Computed values

Crystal, Symmetry, System, Functional, Result
BaZn(BO3)F, P-6, Fe on Zn's site, r2SCAN with HSE06 band edges, E(+/0) - E_VBM 3.00 eV; donor ionization energy (+/0) 2.47 eV
Cu2Ga2Se3S, C2, S-site vacancy, DD-RSH-CAM, E(-/2-) - E_VBM 1.76 eV; E_CBM - E(-/2-) 0.32 eV